We ran ωB97M-V//ωB97X-D3(BJ) on the gas-phase dissociative electron attachment e⁻ + SnHEt → SnH + C2H5⁻ (remark: not checked against measurements) and found that its 0 K thermochemical threshold energy is 2.34 eV.

When dissociative electron attachment to gas-phase InH2Br yielding InH2⁻ + Br is calculated with CCSD(T)//ωB97X-D3(BJ) (remark: not checked against measurements), the 0 K thermochemical threshold energy is 2.25 eV.

We ran B2GP-PLYP-D3(BJ)//ωB97X-D3(BJ) on the gas-phase ion-pair formation e⁻ + SnCl(OMe) → SnCl⁺ + OCH3⁻ + e⁻ (remark: not checked against measurements) and found that its 0 K thermochemical threshold energy is 9.13 eV.

When F⁺ fragment ion production via e⁻ + MoF6 → MoF5 + F⁺ + 2e⁻ in the gas phase is calculated with B2GP-PLYP-D3(BJ)//ωB97X-D3(BJ) (remark: not checked against measurements), the 0 K thermochemical threshold energy is 21.13 eV.

We ran PBE0-D3(BJ)//ωB97X-D3(BJ) on the gas-phase dissociative electron attachment e⁻ + SiH2(OMe2) → SiH(OMe2)⁻ (as loosely held pieces) + H (remark: not checked against measurements) and found that its 0 K thermochemical threshold energy is 2.39 eV.

When the gas-phase dissociative ionization e⁻ + BMe3 → BMe2 + CH3⁺ + 2 e⁻ is calculated with PBE0-D3(BJ)//ωB97X-D3(BJ) (remark: not checked against measurements), the 0 K thermochemical threshold energy is 14.28 eV.

We ran B2GP-PLYP-D3(BJ)//ωB97X-D3(BJ) on the gas-phase dissociative electron attachment e⁻ + SiI(NMe2)2 → SiI(NMe2) + NMe2⁻ (remark: not checked against measurements) and found that its 0 K thermochemical threshold energy is 1.59 eV.

We ran ωB97M-V//ωB97X-D3(BJ) on the gas-phase dissociative electron attachment e⁻ + Nb(NtBu)Br3 → NbBr3⁻ + NtBu (remark: not checked against measurements; the double hybrid and the other functionals disagree) and found that its 0 K thermochemical threshold energy is 3.08 eV.

We ran ωB97M-V//ωB97X-D3(BJ) on F⁺ fragment ion production via e⁻ + ZrFCl2 → ZrCl2 + F⁺ + 2e⁻ in the gas phase (remark: not checked against measurements) and found that its 0 K thermochemical threshold energy is 24.26 eV.

When the gas-phase ion-pair formation e⁻ + SiH(OEt) → Si(OEt)⁺ + H⁻ + e⁻ is calculated with ωB97M-V//ωB97X-D3(BJ) (remark: not checked against measurements), the 0 K thermochemical threshold energy is 8.37 eV.

When the gas-phase dissociative electron attachment e⁻ + SnMe(OH) → Sn(OH) + CH3⁻ is calculated with r²SCAN-D4//ωB97X-D3(BJ) (remark: not checked against measurements), the 0 K thermochemical threshold energy is 2.40 eV.

We ran CCSD(T)//ωB97X-D3(BJ) on electron-impact ion-pair formation from gas-phase GaFBr giving GaF⁺ and Br⁻ (remark: not checked against measurements) and found that its 0 K thermochemical threshold energy is 8.61 eV.

We ran CCSD(T)//ωB97X-D3(BJ) on electron-impact cracking of CoHF2 gas to CoF2⁺ + H + 2e⁻ (remark: not checked against measurements; spin-contaminated) and found that its 0 K thermochemical threshold energy is 12.47 eV.

When the gas-phase dissociative electron attachment e⁻ + GaOF → GaO + F⁻ is calculated with ωB97M-V//ωB97X-D3(BJ) (remark: not checked against measurements), the 0 K thermochemical threshold energy is 1.24 eV.

When ion-pair production in the gas phase (e + FeI2(CO)3 → CO⁺ + FeI2(CO)2⁻ + e) is calculated with PBE0-D3(BJ)//ωB97X-D3(BJ) (remark: not checked against measurements; a ground state's spin is unsure), the 0 K thermochemical threshold energy is 11.45 eV.

We ran r²SCAN-D4//ωB97X-D3(BJ) on the gas-phase dissociative electron attachment e⁻ + RhMeCl → RhCl + CH3⁻ (remark: not checked against measurements) and found that its 0 K thermochemical threshold energy is 2.34 eV.

When the gas-phase dissociative electron attachment e⁻ + SiHMe2 → SiHMe⁻ + CH3 is calculated with ωB97M-V//ωB97X-D3(BJ) (remark: not checked against measurements), the 0 K thermochemical threshold energy is 2.04 eV.

When the gas-phase ion-pair formation e⁻ + WO2H(OiPr) → W(O)H(OiPr)⁺ + O⁻ + e⁻ is calculated with B2GP-PLYP-D3(BJ)//ωB97X-D3(BJ) (remark: not checked against measurements), the 0 K thermochemical threshold energy is 13.67 eV.

We ran CCSD(T)//ωB97X-D3(BJ) on the gas-phase dissociative electron attachment e⁻ + SiMe3(vinyl) → SiMe2(vinyl)⁻ + CH3 (remark: not checked against measurements) and found that its 0 K thermochemical threshold energy is 2.81 eV.

We ran CCSD(T)//ωB97X-D3(BJ) on the gas-phase dissociative electron attachment e⁻ + BiPh → Bi⁻ + Ph (remark: not checked against measurements) and found that its 0 K thermochemical threshold energy is 1.14 eV.

We ran ωB97M-V//ωB97X-D3(BJ) on gas-phase negative ion formation via e⁻ + ZrH3Cl → ZrH2Cl + H⁻ (remark: not checked against measurements; a structure keeps a stray imaginary mode) and found that its 0 K thermochemical threshold energy is 2.28 eV.

When electron-impact cracking of SiCl2Br gas to SiClBr⁺ + Cl + 2e⁻ is calculated with CCSD(T)//ωB97X-D3(BJ) (remark: not checked against measurements), the 0 K thermochemical threshold energy is 12.22 eV.

When the gas-phase ion-pair formation e⁻ + NHtBu → (CH3)2CNH⁺ + CH3⁻ + e⁻ (parent molecule: tert-butylaminyl radical) is calculated with r²SCAN-D4//ωB97X-D3(BJ) (remark: not checked against measurements), the 0 K thermochemical threshold energy is 9.47 eV.

We ran B2GP-PLYP-D3(BJ)//ωB97X-D3(BJ) on gas-phase negative ion formation via e⁻ + TeO(OH)2 → Te(OH)2 + O⁻ (remark: not checked against measurements) and found that its 0 K thermochemical threshold energy is 2.74 eV.